Calculated properties

Calculations on Sn<sub>2</sub>AuNiLa [#67] with DFT (r2SCAN) yield a DOS within ~0.4 eV of E<sub>F</sub> of 0.398 states/eV per atom.
Calculations on V<sub>In</sub><sup>0</sup> (site 2 of 2) in In<sub>2</sub>KCsI<sub>4</sub> [#10] (32-site supercell, all Δμ = 0 relative to the elemental phases) with DFT-PBEsol yield a formation energy of 0.92 eV.
With PET-OMat-S (machine-learned potential), we obtain for Ni<sub>7</sub>Pd [#166] a bulk modulus B of 198 GPa.
With hybrid DFT (HSE06), we obtain for Ga<sub>2</sub>IrLa<sub>5</sub> [#55] a theoretical band gap of 0.00 eV.
Calculations on Sc substituting for Zr in ZrMoSi4C6 [Pmm2] (1 in 4) with DFT (r2SCAN) yield an a-axis lattice constant of 3.155 Å, a lattice parameter b of 3.173 Å, a lattice parameter c of 13.97 Å, an average distance from the impurity site to the 4 nearest atoms of 2.178 Å and a change in cell volume per atom of -0.239 %.
Calculations on the (001) facet of Mo<sub>8</sub>Nb<sub>2</sub>Hf [#12] (6.9 Å thick film) with DFT-PBEsol yield a surface energy of 3.34 J/m2.
With DFT (r2SCAN), we obtain for the (001) facet of Al<sub>2</sub>Pd<sub>8</sub>Hf [#71] (6.1 Å thick film) a DOS within ~0.2 eV of E<sub>F</sub> of 0.402 states/eV per atom.
With DFT-PBEsol, we obtain for the (11-20) surface of CaYSeS [R3m] (9.9 Å film) a theoretical band gap of 0.00 eV.
With DFT (r2SCAN), we obtain for Fe substituting for W in WMoSe4 [P-6m2] (1 in 4) a net μ<sub>spin</sub> per cell of 2 Bohr magnetons and a largest local magnetic moment (spin contribution) of 2.550 Bohr magnetons.
With BEEF-vdW, we obtain for V<sub>Au</sub><sup>0</sup> (site 2 of 5) in Au<sub>14</sub>MnMg [#123] (32-atom simulation cell) a DOS within ~0.4 eV of E<sub>F</sub> of 0.355 states/eV per atom, a spin polarization ratio near the Fermi energy of -16.31 %, a net μ<sub>spin</sub> per cell of 9.037 Bohr magnetons and a largest local magnetic moment (spin contribution) of 4.153 Bohr magnetons.
With DSH, we obtain for Ta<sub>Se</sub> in AlAgSe<sub>2</sub>O<sub>8</sub> [#12] (1 in every 8 substituted) (remark: doubtful) a theoretical maximum gap around the Fermi energy of 3.153 eV.
With r2SCAN+D3(BJ), we obtain for a sheet of HfPt2Se3Te3 [Cm] (1 layer) a cleavage energy E<sub>cl</sub> of 0.39 J/m2.